DFT results

crystal, symmetry, system, method, mean lattice thermal conductivity at 300 K by the Boltzmann equation in a learned potential [W/(m K)], lattice thermal conductivity in its best direction at 300 K by the Boltzmann equation in a learned potential [W/(m K)], lattice thermal conductivity in its worst direction at 300 K by the Boltzmann equation in a learned potential [W/(m K)], ratio of the best direction's lattice thermal conductivity to the worst's at 300 K by the Boltzmann equation in a learned potential, mean lattice thermal conductivity with one isotope of each element at 300 K by the Boltzmann equation in a learned potential [W/(m K)], "mean width of the phonons, as a share of their frequency, at 300 K by the Boltzmann equation in a learned potential [%]"
CdGa2SnP4, I-4, temperature: 300, "Boltzmann equation in PET-MAD, on a structure that the potential relaxed and DFT didn't", 22.94, 23.94, 20.92, 1.14, 24.64, 0.42